{"formula": "Hf₃Mn₂Co", "sg": "Pmmm, no. 47", "xc": "r2SCAN", "average QTAIM atomic volume of Hf [Å3]": 14.8, "average QTAIM atomic volume of Mn [Å3]": 17.4, "average QTAIM atomic volume of Co [Å3]": 17.9}
{"formula": "CoGa₂Cl₈", "sg": "C2/c, no. 15", "xc": "r2SCAN+U+rVV10", "average QTAIM atomic volume of Co [Å3]": 10.6, "average QTAIM atomic volume of Ga [Å3]": 10.9, "average QTAIM atomic volume of Cl [Å3]": 30.0}
{"formula": "KLuMo2O8", "sg": "Pbcn", "xc": "r2SCAN", "average QTAIM atomic volume of K [Å3]": 20.6, "average QTAIM atomic volume of Lu [Å3]": 11.4, "average QTAIM atomic volume of Mo [Å3]": 9.9, "average QTAIM atomic volume of O [Å3]": 15.6}
{"formula": "Sr3Zn2Ge2", "sg": "C2/m", "xc": "r2SCAN", "average QTAIM atomic volume of Sr [Å3]": 21.2, "average QTAIM atomic volume of Zn [Å3]": 26.2, "average QTAIM atomic volume of Ge [Å3]": 37.5}